Relaxed structures from a DFT study of these cases:
- P on Si's site with added H near the interface of Si3N4 on Si(001)
- P on Si's site near the interface of Si3N4 on Si(001)

They can include metastable forms and reference structures, such as a clean host or a free molecule. Learned potentials proposed many of the starting structures, and made any amorphous part.

A periodic cell (H18N72PSi162, charge -1), relaxed in HSE06:
253
Lattice="11.5491 0 0 0 11.5491 0 0.5542 0.4135 28.1478" pbc="T T T"
N 6.862 3.526 0.038
Si 6.566 8.937 0.031
N 11.407 5.005 0.099
N 6.567 10.624 0.136
H 0.066 5.987 0.224
N 4.038 3.945 0.463
N 4.162 0.227 0.579
Si 9.709 0.442 0.816
Si 9.925 4.54 0.975
Si 9.715 8.457 0.975
Si 2.481 3.472 1.137
Si 5.636 3.802 1.212
Si 2.555 11.527 1.242
Si 2.822 7.73 1.345
Si 5.648 11.406 1.411
Si 5.215 7.835 1.554
Si 9.961 2.363 2.22
Si 2.122 5.668 2.342
Si 9.767 6.377 2.373
Si 5.881 5.808 2.511
Si 9.623 10.195 2.49
Si 5.986 1.918 2.574
Si 2.167 9.646 2.583
Si 2.266 1.819 2.701
Si 5.711 9.678 2.936
Si 8.029 2.169 3.723
Si 0.181 6.061 3.7
Si 0.198 2.16 3.785
Si 7.87 6.054 3.773
Si 0.097 9.888 3.767
Si 3.96 5.782 3.886
Si 7.818 9.852 3.959
Si 4.141 1.944 4.053
Si 3.836 9.745 4.227
Si 0.174 4.12 5.112
Si 7.92 4.086 5.118
Si 0.161 7.933 5.143
Si 0.161 0.235 5.184
Si 7.886 0.28 5.22
Si 7.845 7.891 5.244
Si 4.037 3.94 5.302
Si 3.942 7.709 5.32
Si 3.994 0.138 5.488
Si 9.818 4.074 6.518
Si 9.806 0.196 6.586
Si 2.054 4.047 6.566
Si 6.01 4.046 6.559
Si 2.013 7.86 6.616
Si 5.922 7.852 6.6
Si 9.8 7.871 6.556
Si 2.002 0.219 6.682
Si 6.001 0.203 6.671
Si 9.803 2.161 7.908
Si 9.796 5.963 7.943
Si 9.8 9.794 7.939
Si 2.027 2.167 7.983
Si 5.963 2.158 7.971
Si 2.042 5.947 7.966
Si 5.955 5.946 7.959
Si 2.057 9.788 7.97
Si 5.959 9.781 7.962
Si 3.997 2.168 9.288
Si 7.897 2.16 9.299
Si 11.673 2.167 9.344
Si 4 5.975 9.29
Si 7.865 5.967 9.321
Si 11.696 5.951 9.341
Si 4.009 9.8 9.298
Si 7.875 9.784 9.318
Si 11.704 9.771 9.345
Si 4.003 0.206 10.598
Si 7.873 0.213 10.611
Si 11.7 0.197 10.628
Si 3.991 4.079 10.674
Si 7.862 4.06 10.7
Si 11.7 4.073 10.739
Si 11.711 7.848 10.739
Si 4.007 7.878 10.69
Si 7.852 7.876 10.705
Si 5.929 0.257 11.937
Si 2.088 0.228 11.96
Si 5.907 4.075 12.039
Si 9.784 11.705 11.974
Si 2.102 4.094 12.083
Si 9.771 4.076 12.075
Si 9.761 7.827 12.074
Si 2.109 7.855 12.107
Si 5.919 7.894 12.08
Si 9.796 2.082 13.294
Si 2.055 9.877 13.328
Si 5.942 9.924 13.312
Si 2.13 2.126 13.357
Si 5.836 2.134 13.366
Si 9.763 9.788 13.35
Si 9.757 5.95 13.52
Si 5.922 5.952 13.47
Si 2.142 5.952 13.566
Si 7.834 2.035 14.549
Si 11.731 2.083 14.625
Si 3.995 10.078 14.619
Si 7.844 9.78 14.701
Si 11.684 9.778 14.702
Si 3.957 2.237 14.861
Si 7.804 5.865 14.896
Si 11.699 5.928 14.866
Si 4.107 5.95 14.986
Si 4.176 8.18 15.878
Si 11.579 11.742 15.995
Si 7.828 11.754 15.974
Si 7.87 3.763 16.084
Si 11.765 3.895 16.081
Si 7.779 7.885 16.138
Si 3.879 0.325 16.239
Si 11.81 7.906 16.152
Si 3.987 3.995 16.507
H 9.653 9.78 17.123
Si 2.36 8.454 17.23
Si 9.83 3.187 17.261
Si 9.763 8.286 17.295
Si 9.693 0.703 17.356
Si 5.897 8.53 17.441
P 1.794 11.539 17.447
Si 5.964 11.721 17.419
Si 6.144 3.263 17.641
Si 1.919 3.472 17.611
N 2.041 9.983 18.014
N 6.044 10.133 18.165
N 6.241 1.577 18.467
N 2.777 7.343 18.487
N 5.646 7.367 18.701
H 6.379 6.669 18.777
N 1.178 0.447 18.886
N 9.79 4.002 18.854
H 11.627 7.309 18.881
H 6.783 10.084 18.877
N 6.64 4.337 18.969
N 1.314 4.591 18.971
Si 4.179 6.825 19.39
N 4.012 5.103 19.467
Si 1.401 7.422 19.528
N 11.107 9.85 19.496
Si 9.882 11.091 19.497
Si 9.839 8.656 19.613
Si 8.228 4.056 19.674
Si 11.341 4.184 19.72
Si 1.244 10.295 19.709
N 8.682 9.959 20.068
Si 6.402 1.7 20.227
Si 5.356 4.3 20.213
Si 0.545 1.108 20.345
Si 2.433 4.975 20.27
N 1.791 8.852 20.438
N 10.432 0.678 20.596
N 7.817 2.619 20.626
N 0.413 2.786 20.584
N 5.101 2.706 20.74
H 9.821 1.448 20.842
N 1.746 6.441 20.84
N 9.314 7.712 20.996
H 3.937 10.223 20.99
N 8.408 5.034 21.095
H 6.089 8.628 21.116
N 10.982 5.01 21.247
N 4.174 7.199 21.172
N 1.425 11.415 21.204
N 5.998 0.555 21.513
Si 2.615 7.836 21.508
H 6.509 5.794 21.613
Si 8.343 9.161 21.588
N 5.772 5.106 21.684
Si 9.634 6.11 21.682
N 3.053 4.407 21.81
N 6.618 9.2 21.772
Si 11.251 3.439 22
Si 8.296 3.585 22.002
N 3.997 10.406 21.99
Si 4.892 1.776 22.179
Si 4.266 5.726 22.195
Si 5.715 10.57 22.318
N 3.192 1.57 22.409
N 9.777 2.777 22.395
Si 2.644 11.458 22.388
H 11.594 8.781 22.487
Si 2.516 3.109 22.819
H 11.085 11.468 22.841
N 11.325 7.979 23.044
N 2.424 8.142 23.115
N 0.828 3.019 23.184
N 8.977 9.52 23.221
N 9.321 6.393 23.424
N 7.994 3.798 23.718
N 5.458 2.016 23.836
Si 9.835 8.072 23.819
N 10.918 11.483 23.848
N 8.24 0.933 23.88
Si 9.111 2.409 23.912
N 4.222 5.952 23.912
Si 1.129 7.446 23.914
N 6.079 10.811 24.029
N 2.174 10.856 23.988
N 1.381 5.804 24.078
Si 9.246 11.059 24.179
H 4.45 7.913 24.278
N 3.078 3.525 24.371
Si 2.691 9.245 24.382
Si 6.605 0.87 24.463
H 0.607 5.291 24.484
Si 8.406 5.314 24.478
Si 2.835 5.202 24.736
Si 12.001 2.748 24.818
N 4.318 8.8 24.752
Si 0.806 11.53 24.836
N 7.054 6.283 24.891
Si 5.497 5.632 25.007
N 10.296 2.518 25.065
Si 4.463 2.783 25.064
N 1.407 8.416 25.343
Si 5.577 9.761 25.308
N 1.277 1.494 25.564
N 10.106 8.389 25.553
N 5.23 4.133 25.782
N 11.961 4.095 25.879
N 8.807 10.82 25.859
N 9.123 4.876 26.019
N 6.588 1.004 26.208
Si 10.328 3.724 26.244
N 11.874 10.704 26.196
N 3.926 1.722 26.32
N 6.994 8.823 26.297
Si 11.666 9.024 26.274
Si 6.778 7.057 26.444
Si 8.83 9.212 26.354
N 2.818 5.335 26.483
N 5.203 6.504 26.564
N 4.782 10.568 26.552
Si 2.307 1.715 26.949
Si 5.045 0.631 27.005
H 4.053 10.036 27.004
Si 8.012 11.921 27.039
Si 1.423 4.57 27.147
Si 4.442 5.054 27.06
H 10.292 3.247 27.63
Si 8.586 5.071 27.679
N 7.792 6.571 27.7
N 9.048 1.31 27.906
N 2.064 3.185 27.939
Si 12.002 11.056 27.862
N 2.036 11.885 28.013
H 7.748 2.972 28.128
H 8.392 7.303 28.065
H 2.998 8.327 28.063
N 8.848 8.983 28.065
N 11.612 9.223 28.052

A periodic cell (H18N72PSi162, net moment 1 μB), relaxed in HSE06:
253
Lattice="11.5491 0 0 0 11.5491 0 0.5542 0.4135 28.1478" pbc="T T T"
N 6.866 3.529 0.032
Si 6.559 8.941 0.036
N 11.409 5.007 0.101
N 6.545 10.628 0.117
H 0.103 5.973 0.273
N 4.045 3.942 0.464
N 4.154 0.218 0.569
Si 9.707 0.448 0.805
Si 9.927 4.545 0.981
Si 9.717 8.467 0.965
Si 2.49 3.464 1.145
Si 5.645 3.8 1.215
Si 2.547 11.519 1.237
Si 2.822 7.723 1.348
Si 5.64 11.407 1.411
Si 5.214 7.827 1.556
Si 9.964 2.361 2.221
Si 2.13 5.658 2.349
Si 9.774 6.384 2.371
Si 5.89 5.803 2.515
Si 9.634 10.199 2.484
Si 5.989 1.913 2.575
Si 2.17 9.639 2.584
Si 2.269 1.806 2.703
Si 5.718 9.674 2.932
Si 8.033 2.158 3.725
Si 0.186 6.051 3.703
Si 0.201 2.145 3.789
Si 7.879 6.048 3.774
Si 0.102 9.879 3.771
Si 3.969 5.77 3.89
Si 7.827 9.845 3.955
Si 4.146 1.93 4.057
Si 3.844 9.733 4.226
Si 0.182 4.106 5.113
Si 7.93 4.075 5.12
Si 0.168 7.921 5.146
Si 0.164 0.22 5.196
Si 7.894 0.268 5.227
Si 7.854 7.883 5.245
Si 4.048 3.927 5.306
Si 3.95 7.696 5.323
Si 4.006 0.122 5.496
Si 9.829 4.056 6.52
Si 9.808 0.177 6.602
Si 2.062 4.029 6.566
Si 6.022 4.032 6.565
Si 2.02 7.842 6.619
Si 5.931 7.835 6.604
Si 9.809 7.854 6.559
Si 2.012 0.199 6.69
Si 6.013 0.185 6.687
Si 9.812 2.147 7.916
Si 9.808 5.944 7.943
Si 5.979 2.146 7.982
Si 2.04 2.151 7.986
Si 2.052 5.928 7.966
Si 5.97 5.929 7.968
Si 2.064 9.765 7.976
Si 5.97 9.754 7.975
Si 9.801 9.767 7.95
Si 7.912 2.149 9.318
Si 4.009 2.152 9.296
Si 11.686 2.15 9.349
Si 7.887 5.944 9.329
Si 11.707 5.932 9.343
Si 4.009 5.952 9.292
Si 7.881 9.736 9.342
Si 4.016 9.769 9.307
Si 11.71 9.746 9.351
Si 4.016 0.182 10.595
Si 7.89 0.182 10.603
Si 11.713 0.176 10.626
Si 3.998 4.064 10.687
Si 7.878 4.054 10.731
Si 11.711 4.059 10.746
Si 4.013 7.843 10.703
Si 11.721 7.822 10.747
Si 7.868 7.823 10.753
Si 5.949 0.219 11.92
Si 2.102 0.203 11.954
Si 9.796 11.675 11.967
Si 2.107 4.083 12.096
Si 5.909 4.074 12.054
Si 9.799 4.07 12.102
Si 2.113 7.827 12.117
Si 5.911 7.825 12.109
Si 9.797 7.791 12.116
Si 2.139 2.101 13.347
Si 5.867 2.11 13.325
Si 9.8 2.051 13.279
Si 2.073 9.854 13.323
Si 5.979 9.872 13.277
Si 9.796 9.773 13.365
Si 2.135 5.935 13.601
Si 5.878 5.905 13.562
Si 9.8 5.923 13.596
Si 7.844 2.023 14.537
Si 11.733 2.033 14.603
Si 4.038 10.013 14.57
Si 7.86 9.742 14.683
Si 11.727 9.775 14.722
Si 3.997 2.195 14.809
Si 7.808 5.849 14.925
Si 11.758 5.932 14.991
Si 4.021 5.921 15.116
Si 7.823 11.721 15.926
Si 4.136 8.211 15.965
Si 11.619 11.726 16.026
Si 3.973 0.274 16.139
Si 7.859 3.745 16.082
Si 11.713 3.799 16.102
Si 7.771 7.874 16.149
Si 11.835 7.983 16.253
Si 4.006 3.808 16.578
H 9.61 9.817 17.154
Si 9.66 0.692 17.303
Si 9.793 3.154 17.282
Si 9.738 8.324 17.308
Si 2.357 8.696 17.355
Si 6.005 11.703 17.42
P 1.946 11.785 17.383
Si 5.911 8.534 17.468
Si 6.173 3.215 17.649
Si 1.824 3.316 17.698
N 6.056 10.134 18.197
N 2.081 10.325 18.24
N 1.614 1.571 18.444
N 6.277 1.551 18.469
N 2.788 7.475 18.532
N 5.664 7.382 18.744
H 6.379 6.663 18.791
N 9.81 3.994 18.869
N 6.655 4.333 18.947
N 1.354 4.494 18.939
H 11.601 7.205 18.863
H 6.781 10.095 18.922
N 4.026 5.112 19.425
Si 4.186 6.847 19.405
N 11.133 9.886 19.435
Si 9.919 11.141 19.4
Si 1.37 7.357 19.511
Si 9.823 8.703 19.617
Si 8.232 4.066 19.671
Si 11.337 4.234 19.748
Si 1.229 10.17 19.804
Si 0.764 1.339 20.059
N 8.756 10.061 20.123
N 10.66 0.849 20.233
Si 6.421 1.7 20.224
Si 5.376 4.31 20.188
Si 2.483 4.907 20.251
H 10.046 1.629 20.441
N 1.663 8.752 20.518
N 7.834 2.624 20.613
N 0.507 2.903 20.637
N 5.113 2.716 20.709
N 1.748 6.349 20.786
N 1.594 11.539 20.819
H 4.012 10.267 20.881
N 9.307 7.755 20.989
H 6.136 8.673 21.047
N 8.408 5.046 21.085
N 4.157 7.179 21.177
N 10.966 5.051 21.258
N 6 0.573 21.508
Si 2.582 7.732 21.517
H 6.53 5.797 21.6
Si 8.36 9.21 21.606
N 5.785 5.116 21.657
Si 9.611 6.145 21.686
N 6.634 9.233 21.735
N 3.093 4.388 21.8
N 4.002 10.412 21.89
Si 11.26 3.475 22.032
Si 8.318 3.587 21.991
Si 4.897 1.8 22.163
Si 4.288 5.711 22.206
Si 2.667 11.484 22.242
Si 5.715 10.584 22.297
N 3.182 1.584 22.356
N 9.796 2.762 22.369
H 11.597 8.766 22.508
Si 2.516 3.117 22.826
H 11.024 11.569 22.809
N 11.311 7.955 23.042
N 2.407 8.089 23.102
N 0.835 3.044 23.203
N 8.979 9.536 23.229
N 9.296 6.412 23.417
N 8.015 3.802 23.698
N 5.449 2.029 23.819
Si 9.824 8.079 23.83
N 2.099 10.848 23.802
N 10.894 11.525 23.816
N 8.233 0.942 23.864
Si 9.123 2.407 23.898
N 4.226 5.948 23.91
Si 1.112 7.429 23.932
N 6.066 10.821 24.004
N 1.373 5.789 24.096
H 4.43 7.926 24.242
Si 9.233 11.076 24.186
Si 2.668 9.256 24.309
N 3.09 3.527 24.367
Si 6.597 0.878 24.45
H 0.618 5.278 24.543
Si 8.401 5.317 24.48
Si 2.84 5.2 24.748
N 4.301 8.833 24.681
Si 12.005 2.752 24.832
Si 0.802 11.547 24.776
N 7.05 6.285 24.887
Si 5.497 5.636 25.016
N 10.299 2.522 25.057
Si 4.47 2.788 25.07
N 1.404 8.445 25.313
Si 5.566 9.766 25.287
N 1.305 1.489 25.528
N 10.101 8.402 25.548
N 5.233 4.137 25.785
N 11.96 4.088 25.897
N 8.806 10.83 25.855
N 9.123 4.879 26.01
N 11.894 10.72 26.146
N 6.581 1.003 26.189
Si 10.32 3.722 26.248
N 3.932 1.72 26.31
N 6.985 8.831 26.276
Si 11.663 9.046 26.255
Si 6.776 7.066 26.441
Si 8.82 9.22 26.354
N 2.821 5.336 26.486
N 4.756 10.571 26.52
N 5.198 6.513 26.559
Si 2.315 1.713 26.942
Si 5.044 0.623 27.002
H 4.047 10.029 26.992
Si 8.002 11.929 27.037
Si 4.446 5.059 27.07
Si 1.427 4.567 27.162
H 10.268 3.236 27.627
Si 8.589 5.077 27.68
N 7.797 6.578 27.685
Si 11.996 11.077 27.827
N 9.035 1.315 27.903
N 2.076 3.178 27.934
N 11.598 9.252 28.018
N 2.035 11.884 27.996
H 7.758 2.976 28.128
H 8.385 7.31 28.071
H 2.996 8.322 28.066
N 8.841 8.994 28.059

A periodic cell (H19N72PSi162), relaxed in r2SCAN:
254
Lattice="11.5491 0 0 0 11.5491 0 0.5542 0.4135 28.1478" pbc="T T T"
N 6.856 3.526 0.028
Si 6.576 8.946 0.048
N 11.398 5.025 0.08
N 6.578 10.635 0.139
H 0.083 5.999 0.236
N 4.033 3.936 0.463
N 4.167 0.232 0.581
Si 9.72 0.449 0.813
Si 9.925 4.548 0.974
Si 9.721 8.455 0.986
Si 2.473 3.469 1.14
Si 5.635 3.799 1.211
Si 2.559 11.526 1.243
Si 2.815 7.729 1.319
Si 5.655 11.414 1.416
Si 5.211 7.835 1.542
Si 9.969 2.368 2.219
Si 2.119 5.671 2.336
Si 9.764 6.379 2.376
Si 5.879 5.809 2.505
Si 9.623 10.199 2.49
Si 5.992 1.921 2.576
Si 2.163 9.639 2.572
Si 2.265 1.816 2.701
Si 5.711 9.676 2.931
Si 8.034 2.169 3.721
Si 0.179 6.06 3.698
Si 0.2 2.156 3.787
Si 7.866 6.051 3.769
Si 0.096 9.886 3.763
Si 3.958 5.778 3.882
Si 4.142 1.94 4.05
Si 7.817 9.848 3.955
Si 3.833 9.736 4.218
Si 0.176 4.117 5.109
Si 7.92 4.084 5.114
Si 0.159 7.93 5.14
Si 0.161 0.229 5.182
Si 7.885 0.276 5.215
Si 7.844 7.887 5.24
Si 4.037 3.935 5.296
Si 3.941 7.704 5.317
Si 3.994 0.129 5.481
Si 9.818 4.07 6.512
Si 9.804 0.189 6.582
Si 2.054 4.041 6.56
Si 6.009 4.039 6.554
Si 5.921 7.845 6.597
Si 2.012 7.854 6.611
Si 9.799 7.867 6.552
Si 2.004 0.211 6.677
Si 6.001 0.195 6.666
Si 9.803 2.155 7.9
Si 9.795 5.957 7.936
Si 9.797 9.788 7.936
Si 5.962 2.15 7.963
Si 2.027 2.159 7.976
Si 2.042 5.94 7.959
Si 5.955 5.937 7.953
Si 2.056 9.781 7.965
Si 5.96 9.773 7.959
Si 7.896 2.148 9.29
Si 3.996 2.159 9.28
Si 11.673 2.159 9.335
Si 11.695 5.943 9.333
Si 3.999 5.967 9.282
Si 7.866 5.955 9.314
Si 4.008 9.793 9.292
Si 7.874 9.772 9.317
Si 11.703 9.765 9.338
Si 4.003 0.198 10.591
Si 7.874 0.204 10.605
Si 11.699 0.191 10.621
Si 7.863 4.047 10.692
Si 3.991 4.07 10.664
Si 11.698 4.064 10.728
Si 11.707 7.84 10.728
Si 4.006 7.868 10.681
Si 7.852 7.859 10.702
Si 5.928 0.247 11.929
Si 2.088 0.22 11.951
Si 5.906 4.066 12.027
Si 9.785 11.691 11.967
Si 2.101 4.086 12.069
Si 9.772 4.057 12.069
Si 9.763 7.811 12.069
Si 2.104 7.854 12.092
Si 5.915 7.886 12.073
Si 2.136 2.12 13.346
Si 9.795 2.065 13.292
Si 9.754 9.771 13.34
Si 2.049 9.87 13.319
Si 5.942 9.915 13.304
Si 5.843 2.127 13.353
Si 2.136 5.947 13.545
Si 5.931 5.942 13.459
Si 9.754 5.929 13.515
Si 7.832 2.021 14.546
Si 11.741 2.042 14.616
Si 3.99 10.074 14.605
Si 11.674 9.747 14.685
Si 7.839 9.766 14.695
Si 3.962 2.233 14.85
Si 7.803 5.864 14.896
Si 11.703 5.92 14.856
Si 4.104 5.989 14.952
Si 4.178 8.195 15.89
Si 7.816 11.739 15.968
Si 11.541 11.698 15.985
Si 7.868 3.758 16.069
Si 11.694 3.873 16.054
Si 7.776 7.879 16.142
Si 3.884 0.313 16.224
Si 11.801 7.889 16.158
Si 4.077 4.048 16.447
H 9.656 9.754 17.123
Si 2.354 8.428 17.233
Si 9.798 3.171 17.278
Si 9.755 8.264 17.307
Si 9.668 0.684 17.364
P 1.761 11.487 17.433
Si 5.96 11.716 17.42
Si 1.948 3.827 17.543
Si 5.903 8.53 17.452
Si 6.169 3.268 17.645
H 2.162 2.414 17.949
N 2.029 9.961 18.02
N 6.033 10.134 18.183
N 6.24 1.581 18.459
N 2.768 7.334 18.5
N 5.649 7.359 18.705
H 6.391 6.67 18.795
N 1.157 0.473 18.851
N 9.779 4.017 18.852
H 11.62 7.312 18.921
H 6.767 10.089 18.905
N 6.635 4.348 18.97
N 1.3 4.663 18.977
Si 4.183 6.825 19.397
N 3.997 5.1 19.47
N 11.097 9.862 19.507
Si 9.863 11.099 19.514
Si 1.395 7.43 19.558
Si 9.828 8.661 19.622
Si 8.219 4.07 19.683
Si 11.322 4.21 19.719
Si 1.233 10.299 19.729
N 8.665 9.967 20.079
Si 6.403 1.691 20.23
Si 5.347 4.297 20.217
Si 0.543 1.128 20.329
Si 2.43 4.995 20.309
N 1.795 8.865 20.45
N 10.43 0.701 20.59
N 7.815 2.62 20.622
N 0.425 2.812 20.558
N 5.096 2.7 20.73
H 9.817 1.468 20.843
N 1.746 6.458 20.872
N 9.305 7.712 20.997
H 3.959 10.273 20.957
N 8.406 5.038 21.102
H 6.08 8.616 21.116
N 10.984 5.024 21.243
N 4.182 7.203 21.176
N 1.431 11.434 21.182
N 5.997 0.545 21.507
Si 2.632 7.859 21.527
H 6.514 5.79 21.616
Si 8.331 9.158 21.603
N 5.772 5.105 21.685
Si 9.631 6.118 21.689
N 3.057 4.408 21.822
N 6.607 9.183 21.781
Si 11.257 3.447 21.997
Si 8.293 3.585 22.008
N 3.991 10.398 21.97
Si 4.893 1.774 22.18
Si 4.278 5.736 22.215
Si 5.71 10.559 22.322
N 3.192 1.567 22.407
N 9.783 2.787 22.391
Si 2.645 11.455 22.387
H 11.596 8.821 22.521
Si 2.521 3.104 22.831
H 11.09 11.46 22.834
N 11.328 7.994 23.045
N 2.434 8.145 23.129
N 0.829 3.01 23.176
N 8.973 9.516 23.226
N 9.334 6.39 23.429
N 7.99 3.797 23.721
N 5.462 2.023 23.83
Si 9.84 8.072 23.834
N 10.923 11.476 23.842
N 8.241 0.931 23.863
Si 9.112 2.407 23.91
N 4.226 5.958 23.922
Si 1.131 7.449 23.917
N 2.178 10.849 23.984
N 6.075 10.814 24.028
N 1.377 5.803 24.064
Si 9.249 11.061 24.178
H 4.464 7.91 24.28
N 3.084 3.532 24.374
Si 2.7 9.24 24.403
Si 6.608 0.874 24.461
H 0.6 5.294 24.475
Si 8.408 5.315 24.484
Si 2.83 5.21 24.74
Si 11.997 2.742 24.816
N 4.33 8.796 24.755
Si 0.809 11.525 24.838
N 7.06 6.295 24.886
Si 5.508 5.636 25.016
N 10.293 2.506 25.066
Si 4.47 2.791 25.068
Si 5.585 9.762 25.314
N 1.415 8.406 25.356
N 1.282 1.493 25.557
N 10.111 8.384 25.564
N 5.242 4.135 25.787
N 11.962 4.095 25.869
N 8.817 10.826 25.859
N 9.123 4.868 26.019
N 6.594 1.011 26.204
Si 10.33 3.718 26.243
N 11.879 10.698 26.199
N 3.929 1.73 26.319
N 7.001 8.831 26.296
Si 11.675 9.015 26.291
Si 6.784 7.066 26.448
Si 8.836 9.216 26.361
N 2.819 5.343 26.482
N 4.779 10.578 26.548
N 5.21 6.511 26.573
Si 2.308 1.719 26.947
Si 5.048 0.64 27.006
H 4.065 10.04 27.02
Si 8.02 11.931 27.038
Si 1.418 4.578 27.142
Si 4.446 5.061 27.066
H 10.312 3.253 27.629
Si 8.588 5.07 27.683
N 7.804 6.574 27.695
N 9.059 1.324 27.898
N 2.054 3.188 27.935
Si 12.011 11.057 27.866
H 2.993 8.326 28.035
N 2.046 11.885 28.006
H 7.744 2.97 28.118
H 8.403 7.303 28.073
N 8.857 8.992 28.072
N 11.624 9.216 28.065
